Crystal	Symmetry	Functional	Remark	Result
Na5InS4	P21/m	r2SCAN meta-GGA	-	r2SCAN gap without the coupling 2.60 eV
Gd₈CrTe₁₃Cl	Cmc2₁	r2SCAN+rVV10	-	plasma frequency 0.22 eV; rms Fermi velocity 1.64 ×10⁵ m/s; lowest plasma frequency 0.17 eV; highest plasma frequency 0.28 eV
La2Rh4CuP3	P-4m2	r2SCAN meta-GGA	-	mean Bader basin volume (La) 19.4 Å³; mean Bader basin volume (Rh) 17.4 Å³; mean Bader basin volume (Cu) 12.2 Å³; mean Bader basin volume (P) 16.1 Å³
Rb2ReBr5Cl	I4mm	HSE06 hybrid DFT	-	calculated band gap 2.7 eV
YbNi4Ga	Cmmm	r2SCAN meta-GGA	-	mean Bader charge (Yb) 1.48 e; mean Bader charge (Ni) -0.39 e; mean Bader charge (Ga) 0.07 e
Mn₂CrTiTe₆	R3	r2SCAN+rVV10	-	states at the Fermi level 0.35 per eV per atom
Sr₂Pt₄Ge₃Bi	P4̄m2	r2SCAN meta-GGA	-	plasma frequency 4.58 eV; rms Fermi velocity 6.20 ×10⁵ m/s; resistivity times mean free path 15.3 ×10⁻¹⁶ Ω m²; lowest plasma frequency 2.88 eV; highest plasma frequency 5.23 eV; resistivity times mean free path along best axis 11.5 ×10⁻¹⁶ Ω m²
Y2Rh5B2Sb	P4/mbm	r2SCAN meta-GGA	-	interband ε2 (0.5 eV) 40; interband ε2 (0.75 eV) 31; interband ε2 (1 eV) 26; interband ε2 (1.25 eV) 24; interband ε2 (1.5 eV) 20; interband ε2 (2 eV) 17
Ag2SnGeSe4	Pmn21	r2SCAN+rVV10	-	electron mass (along a) 0.13 m_e; electron mass (along c) 1.7 m_e; electron mass (along b) 1.9 m_e
MgAu₂Zn₂Ga₂	C2/m	r2SCAN meta-GGA	-	elastic constant (C44) 13.5 GPa; elastic constant (C55) 14.8 GPa; elastic constant (C66) 25.5 GPa; elastic constant (C15) 8.4 GPa; elastic constant (C25) -9.3 GPa; elastic constant (C35) 0.0 GPa
ScRuCu₄	F4̄3m	r2SCAN meta-GGA	-	interband ε2 (0.5 eV) 64; interband ε2 (0.75 eV) 39; interband ε2 (1 eV) 66; interband ε2 (1.25 eV) 73; interband ε2 (1.5 eV) 49; interband ε2 (2 eV) 33
RaTc₂P₂	I4/mmm	r2SCAN meta-GGA	-	resistivity times mean free path along worst axis 58.6 ×10⁻¹⁶ Ω m²; spin polarisation of current -12 %
InSb2Se	R3m	r2SCAN+rVV10	-	interband ε2 (3 eV) 16; interband ε2 (5 eV) 5.5
CuGeAsSe	R3m	r2SCAN meta-GGA	-	nearest neighbours (Cu–As) 2.36 Å; nearest neighbours (Ge–Se) 2.37 Å
NbVP	P6̄2m	r2SCAN meta-GGA	-	volume 14 Å³/atom
SrScCmO4	Cmc21	r2SCAN meta-GGA	-	electron mass (along a) 0.87 m_e; electron mass (along c) 1.1 m_e; electron mass (along b) 1.7 m_e
La₄RhPS₂	P2/m	r2SCAN+rVV10	-	mean interband ε2 from 800 to 2500 nm 12
Sc₆FeAg₂	Amm2	r2SCAN meta-GGA	elastically unstable	elastic constant (C44) -1.7 GPa; elastic constant (C55) 30.7 GPa; elastic constant (C66) 30.3 GPa
Li₅V(PO₄)₂F₂	P2₁/c	r2SCAN+U	-	mean Bader basin volume (Li) 3.2 Å³; mean Bader basin volume (V) 7.9 Å³; mean Bader basin volume (P) 2.7 Å³; mean Bader basin volume (O) 15.0 Å³; mean Bader basin volume (F) 13.9 Å³
LiTlBaCl4	P21/m	r2SCAN+rVV10	-	mean Bader basin volume (Li) 3.3 Å³; mean Bader basin volume (Tl) 32.0 Å³; mean Bader basin volume (Ba) 26.2 Å³; mean Bader basin volume (Cl) 33.0 Å³
Mg₆RhAg₅	Immm	r2SCAN meta-GGA	-	elastic constant (C11) 138 GPa; elastic constant (C12) 66.9 GPa; elastic constant (C13) 28.8 GPa; elastic constant (C22) 92.2 GPa; elastic constant (C23) 69.0 GPa; elastic constant (C33) 133 GPa
Mg₂Ag₅Ga₄	Immm	r2SCAN meta-GGA	-	width of hyperbolic range 0.00 eV; mean interband ε2 from 800 to 2500 nm 49
Ra₂PtScO₆	Fm3̄m	r2SCAN meta-GGA	-	net moment 0.1 μB/atom
Li₂BaIn₂Sn₂	R3̄m	r2SCAN meta-GGA	-	nearest neighbours (Li–In) 2.92 Å; nearest neighbours (In–Sn) 2.95 Å; nearest neighbours (Ba–Sn) 3.55 Å
MgHf₄S₈	C2/m	r2SCAN meta-GGA	-	colour CIELAB (L*) 52; colour CIELAB (a*) 1; colour CIELAB (b*) -20; colour CIELAB (C*) 20
BaMg4Pd	Pmma	r2SCAN meta-GGA	-	unscreened plasma energy of free electrons 4.08 eV; least unscreened plasma energy over polarisations 2.95 eV; lowest plasmon 8.96 eV; plasmonic quality −ε1/ε2 at 633 nm 0.76; sunlight absorbed by an opaque piece 30 %; daylight through a 10 nm film 34 %
RaGaAlO4	P321	r2SCAN meta-GGA	-	electron density of states mass 0.38 m_e; effective density of conduction states at 300 K 5.9e+18 per cm³; distance to the next conduction band 1.82 eV; hole mass 7.9 m_e; hole density of states mass 18 m_e; effective density of valence states at 300 K 1.9e+21 per cm³
Co2PdPt3	P4/mmm	HSE06 hybrid DFT	-	calculated band gap 0.0 eV
C₁₅H₁₅N₅O₃Zn	P1̄	r2SCAN+rVV10	-	mean Bader basin volume (Zn) 10.5 Å³; mean Bader basin volume (C) 10.0 Å³; mean Bader basin volume (O) 16.9 Å³; mean Bader basin volume (N) 14.4 Å³; mean Bader basin volume (H) 5.8 Å³
Y₂ScB₆	Pbam	r2SCAN meta-GGA	-	mean interband ε2 from 800 to 2500 nm 18
La₂Co₂Si₂C	C2/m	r2SCAN meta-GGA	-	mean Bader charge (La) 1.51 e; mean Bader charge (Co) -0.34 e; mean Bader charge (Si) -0.56 e; mean Bader charge (C) -1.23 e
Nd₂HgO₄	C2/m	r2SCAN meta-GGA	-	electron density of states mass 1.3 m_e; effective density of conduction states at 300 K 3.9e+19 per cm³; distance to the next conduction band 1.38 eV; hole mass 4.6 m_e; hole density of states mass 9.6 m_e; effective density of valence states at 300 K 7.5e+20 per cm³